Formula & Symmetry & System & Method & Remark & Result \\
\hline
Mo2Ti2S5Te3 & P3m1 & +0.75% [1-100] uniaxial strain & r2SCAN+D3(BJ)-ATM & - & density of states within about 0.4 eV of the Fermi level 0.392 states/eV per atom; energy relative to the unstrained cell 0.274 meV/atom; uniaxial stress, positive in tension 0.688 GPa \\
Pd3Pt5B4 & Cm & - & HSE06 hybrid DFT & - & density of states within about 0.4 eV of the Fermi level 0.207 states/eV per atom; highest zone-centre vibration of the computed cell 701.0 cm⁻¹ \\
Ba4CuAu3 & P-6m2 & - & HSE06 hybrid DFT & - & density of states within about 0.4 eV of the Fermi level 0.607 states/eV per atom; highest zone-centre vibration of the computed cell 117.1 cm⁻¹; energy of mixing from BaCu and BaAu in the P63/mmc structure -15.55 meV/atom \\
Cu2AuPd2 & C2/m & - & LDA (VWN) & - & density of states within about 0.4 eV of the Fermi level 0.473 states/eV per atom \\
Ni6Rh3Sc2Y & C2/m & - & HSE06 hybrid DFT & doubtful: it relaxed to a cell whose proportions differ from the given one's by over 8% & density of states within about 0.4 eV of the Fermi level 0.249 states/eV per atom; spin polarisation near the Fermi level -20.26 %; largest spin moment on one atom 0.802 μB; energy of mixing from ScRhNi2 and YRhNi2 in the P4/mmm structure 7.575 meV/atom \\
SnVHf & I4/mmm & - & r2SCAN meta-GGA & - & density of states within about 0.4 eV of the Fermi level 0.623 states/eV per atom \\
ordered NbSe1.5Te0.5 & P-6m2 & - & DFT-LDA & - & density of states within about 0.4 eV of the Fermi level 0.821 states/eV per atom \\
Pd3Zr3TiHf2Mg3 & Cmm2 & - & r2SCAN+SOC & - & density of states within about 0.4 eV of the Fermi level 0.573 states/eV per atom; energy of mixing from MgHfZrPd and MgTiZrPd in the P4mm structure 6.763 meV/atom \\
Ag2Al & Cmcm & - & r2SCAN meta-GGA & - & density of states within about 0.4 eV of the Fermi level 0.258 states/eV per atom \\
ordered Zr0.5Ti1.5N & Imma & at 4 gigapascals & optB86b-vdW & - & density of states within about 0.4 eV of the Fermi level 0.541 states/eV per atom \\
PbSnHf4As6 & I-42m & (100) in-plane biaxial strain of +0.8% & GGA-PBEsol & doubtful & density of states within about 0.4 eV of the Fermi level 0.401 states/eV per atom \\
Ga2Zn3Pd3Ba3Si & Cm & - & optPBE-vdW & - & density of states within about 0.4 eV of the Fermi level 0.627 states/eV per atom \\
Ru3Nb2La & P4/mmm & - & WC & - & density of states within about 0.4 eV of the Fermi level 0.687 states/eV per atom \\
ZrPdSi & P-6m2 & - & r2SCAN meta-GGA & - & density of states within about 0.4 eV of the Fermi level 0.417 states/eV per atom; Drude plasma energy (mean over directions) 4.408 eV; Drude plasma energy (in the basal plane) 3.653 eV; Drude plasma energy (along c) 5.622 eV; resistivity times mean free path, ρλ (mean over directions) 15.29 10⁻¹⁶ Ω m²; resistivity times mean free path, ρλ (in the basal plane) 20.68 10⁻¹⁶ Ω m² \\
PbFeAg2S4 & Fmm2 & - & GGA-PBEsol & - & density of states within about 0.4 eV of the Fermi level 0.480 states/eV per atom; highest zone-centre vibration of the computed cell 382.9 cm⁻¹; largest spin moment on one atom 2.577 μB \\
BaNi2Sn2O7 & I4/mmm & - & AM05 & not the ground state & density of states within about 0.4 eV of the Fermi level 0.269 states/eV per atom; spin polarisation near the Fermi level -23.40 %; largest spin moment on one atom 1.445 μB \\
PdCu5V2 & C222 & - & GGA-PBEsol & not the ground state & density of states within about 0.4 eV of the Fermi level 0.965 states/eV per atom; spin polarisation near the Fermi level 31.74 %; shear modulus (Hill average) 57.38 GPa; Young's modulus (Hill average) 154.9 GPa; highest zone-centre vibration of the computed cell 272.6 cm⁻¹; largest spin moment on one atom 1.176 μB \\
Al4Mn & Im-3m & fixed MnGa4 cell & HSE06 hybrid DFT & - & density of states within about 0.4 eV of the Fermi level 0.230 states/eV per atom; highest zone-centre vibration of the computed cell 425.6 cm⁻¹; largest spin moment on one atom 2.790 μB \\
LaScSb & P4/nmm & - & BEEF-vdW & - & density of states within about 0.4 eV of the Fermi level 1.290 states/eV per atom \\
Zr2VWCo2Si4 & C222 & - & mBEEF & - & density of states within about 0.4 eV of the Fermi level 0.607 states/eV per atom; spin polarisation near the Fermi level 5.05 %; largest spin moment on one atom 1.404 μB \\
MnNb2 & I4/mcm & - & DFT-LDA & - & density of states within about 0.4 eV of the Fermi level 1.419 states/eV per atom; largest spin moment on one atom 0.000 μB \\
TiMoN2 & P-6 & on the lattice of ZrMoN2 & r2SCAN+SOC & - & density of states within about 0.4 eV of the Fermi level 0.239 states/eV per atom \\
Sr3CaAu4Sb4 & Fmm2 & - & r2SCAN meta-GGA & - & density of states within about 0.4 eV of the Fermi level 0.222 states/eV per atom; highest zone-centre vibration of the computed cell 176.3 cm⁻¹ \\
Y2Zr2PbSb & Imma & - & optB88-vdW & - & density of states within about 0.4 eV of the Fermi level 0.842 states/eV per atom \\